When Snᵢ migration in wurtzite zinc oxide (4+ charge state) is calculated with RPA+ on r2SCAN's orbitals (remark: r2SCAN's barrier changed by +0.32 eV from the smaller supercell to the larger, so it may not be converged in the cell's size; In r2SCAN another form that isn't compact lies up to 0.3 eV below the one that the barrier counts from; this method missed its lab check), the migration energy within the (0 0 1) plane is 1.83 eV.

We ran r2SCAN on Snᵢ migration in hexagonal boron nitride in P6₃/mmc, #194 (2+ charge state) and found that its migration barrier within the (0 0 1) plane is 0.34 eV.

When Br vacancy diffusion in rocksalt lithium bromide (1+ charge state) is calculated with CCSD(T) embedded in RPA+, the barrier height for a single migration step of 3.87 Å (shortest jump length) is 0.71 eV.

When Mg vacancy diffusion in PdMg₆O₈ in Fm-3m, #225 (ion charge: 2, path: the easiest) is calculated with r2SCAN on a learned potential's paths, the migration barrier is 0.91 eV.

We ran HSE06 on Sc migration by the vacancy mechanism in AlN (wurtzite, on Al's site, paired with a vacancy of Al, charge -3) (remark: this method missed its lab check) and found that its migration energy within the (0 0 1) plane is 2.50 eV.

When Ta migration by the vacancy mechanism in HfO2 in P21/c (monoclinic, on Hf's site, paired with a vacancy of Hf, charge -3) is calculated with HSE06, the barrier to migration in the [0 0 1] direction is 3.50 eV and the maximum saddle-point energy of jumps in which the solute moves is 3.50 eV.

When Beᵢ migration in zincblende gallium antimonide in F-43m, #216 (2+ charge state) is calculated with HSE06 (remark: r2SCAN's barrier changed by +0.40 eV from the smaller supercell to the larger, so it may not be converged in the cell's size), the 3D migration barrier is 0.35 eV.

We ran r2SCAN on Si migration by the interstitial mechanism in CdTe in F-43m (zinc-blende, charge +2) and found that its 3D migration barrier is 0.77 eV.